First-principles data

* Li₂AuGe (F4̄3m), on the lattice of Li2AuSn: GGA-PBEsol mean distance to the closest neighbouring atom 2.793 Å, ⟨d_NN⟩ (Ge site, 8-fold coordination) 2.793 Å
* AsSbSTe₂, atomically thin sheet, +3.2% biaxial strain in its plane: DFT-LDA mean distance to the closest neighbouring atom 2.797 Å, vertical distance between the top and bottom atoms 6.622 Å, shortest bond length from Sb to its first coordination sphere 2.681 Å, longest Sb–X distance (X = first-shell neighbor) 2.681 Å
* LaScSi₂O₇ (C2), on the lattice of LuScSi2O7: GGA-PBE mean distance to the closest neighbouring atom 1.721 Å, ⟨d_NN⟩ (La site, 6-fold coordination) 2.382 Å
* L21 LuAu₂In, +3% biaxial strain in the (001) plane, other dimensions held: r²SCAN mean distance to the closest neighbouring atom 3.035 Å, shortest bond length from Au to its first coordination sphere 3.035 Å, longest Au–X distance (X = first-shell neighbor) 3.035 Å
* TiSn₃Se₈ (C2/m), +2% biaxial strain in the (100) plane, other dimensions held: r2SCAN+D3(BJ) mean distance to the closest neighbouring atom 2.675 Å, shortest bond length from Sn to its first coordination sphere 2.714 Å, longest Sn–X distance (X = first-shell neighbor) 2.765 Å
* InGa₃Sb₄ (P4̄3m), -2.25% biaxial strain in the (111) plane, other dimensions held: GGA-PBE mean distance to the closest neighbouring atom 2.675 Å, shortest bond length from In to its first coordination sphere 2.777 Å, longest In–X distance (X = first-shell neighbor) 2.789 Å
* tungsten triselenide (WSe₃) (P4̄2₁m), +1.6% biaxial strain in the (001) plane, other dimensions held: PBE+D3(BJ) mean distance to the closest neighbouring atom 2.310 Å, shortest bond length from W to its first coordination sphere 2.267 Å, longest W–X distance (X = first-shell neighbor) 2.438 Å
* CoNi₃GeSi₃ (Pm), +3% biaxial strain in the (010) plane, other dimensions held: r²SCAN mean distance to the closest neighbouring atom 2.307 Å, shortest bond length from Ge to its first coordination sphere 2.376 Å, longest Ge–X distance (X = first-shell neighbor) 2.708 Å
* K₂Sb₂Al₂O₇ (P3̄m1), +2.4% shear strain between [1-100] and [0001]: GGA-PBEsol mean distance to the closest neighbouring atom 1.955 Å, shortest bond length from K to its first coordination sphere 2.846 Å, longest K–X distance (X = first-shell neighbor) 3.004 Å
* monoclinic gadolinium oxide (C2/m), -3.6% biaxial strain in the (001) plane, other dimensions held: GGA-PBEsol mean distance to the closest neighbouring atom 2.217 Å, shortest bond length from Gd to its first coordination sphere 2.149 Å, longest Gd–X distance (X = first-shell neighbor) 2.635 Å
* Zr₂Sn₂TeS₃Se₄, atomically thin sheet: GGA-PBE mean distance to the closest neighbouring atom 2.593 Å, vertical distance between the top and bottom atoms 3.361 Å, unit-cell edge length a 7.560 Å, lattice constant b 13.73 Å, ⟨d_NN⟩ (Zr site, 6-fold coordination) 2.699 Å
* Fe₂PtNi (Cmmm), -3% biaxial strain in the (010) plane, other dimensions held: GGA-PBEsol mean distance to the closest neighbouring atom 2.491 Å, shortest bond length from Fe to its first coordination sphere 2.491 Å, longest Fe–X distance (X = first-shell neighbor) 2.553 Å
* PbCdSSe (Pmm2), on the lattice of PbMgSSe: GGA-PBE mean distance to the closest neighbouring atom 2.723 Å, ⟨d_NN⟩ (Cd site, 2-fold coordination) 2.577 Å
* TaNbC₂ (R3̄m), +3% biaxial strain in the (0001) plane, other dimensions held: GGA-PBE mean distance to the closest neighbouring atom 2.279 Å, shortest bond length from Ta to its first coordination sphere 2.272 Å, longest Ta–X distance (X = first-shell neighbor) 2.272 Å
* WMoS₂Te₂ (P6̄m2), -4.5% uniaxial strain along [1-100], other dimensions held: rVV10 mean distance to the closest neighbouring atom 2.577 Å, shortest bond length from Te to its first coordination sphere 2.712 Å, longest Te–X distance (X = first-shell neighbor) 2.735 Å
* CaAgAs (P6₃/mmc), on the lattice of SrAgAs: r²SCAN mean distance to the closest neighbouring atom 2.865 Å, ⟨d_NN⟩ (Ca site, 12-fold coordination) 3.354 Å
* CaMgB8 (Pmn21), -1.5% biaxial strain in the (001) plane, other dimensions held: GGA-PBE mean distance to the closest neighbouring atom 1.857 Å, shortest bond length from B to its first coordination sphere 1.663 Å, longest B–X distance (X = first-shell neighbor) 1.863 Å
* CdI2-type titanium ditelluride, -2.4% biaxial strain in the (0001) plane, other dimensions held: r2SCAN+D3(BJ) mean distance to the closest neighbouring atom 2.741 Å, shortest bond length from Ti to its first coordination sphere 2.741 Å, longest Ti–X distance (X = first-shell neighbor) 2.741 Å
* Pt2GeSi (Pmc21), +3% biaxial strain in the (001) plane, other dimensions held: r²SCAN mean distance to the closest neighbouring atom 2.439 Å, shortest bond length from Pt to its first coordination sphere 2.382 Å, longest Pt–X distance (X = first-shell neighbor) 3.086 Å
* Sr₃Tc₂O₈ (R3̄m), on the lattice of Sr3Mn2O8: r²SCAN mean distance to the closest neighbouring atom 1.943 Å, ⟨d_NN⟩ (Tc site, 4-fold coordination) 1.802 Å
* Mg2PbBr6, sheet: GGA-PBEsol mean distance to the closest neighbouring atom 2.707 Å, vertical distance between the top and bottom atoms 3.305 Å, unit-cell edge length a 3.941 Å, lattice constant b 21.17 Å, ⟨d_NN⟩ (Pb site, 6-fold coordination) 2.999 Å
* Ge2CO6 (C2), +3% shear strain between [010] and [100]: GGA-PBEsol mean distance to the closest neighbouring atom 1.546 Å, shortest bond length from O to its first coordination sphere 1.392 Å, longest O–X distance (X = first-shell neighbor) 1.740 Å
* titanium orthosilicate (TiSiO₄) (C2), on the lattice of SnSiO4: GGA-PBE mean distance to the closest neighbouring atom 1.674 Å, ⟨d_NN⟩ (Ti site, 4-fold coordination) 1.813 Å
* zirconium titanate (ZrTiO₄) (P2₁/m), +1.5% biaxial strain in the (100) plane, other dimensions held: GGA-PBE mean distance to the closest neighbouring atom 1.983 Å, shortest bond length from O to its first coordination sphere 1.939 Å, longest O–X distance (X = first-shell neighbor) 2.158 Å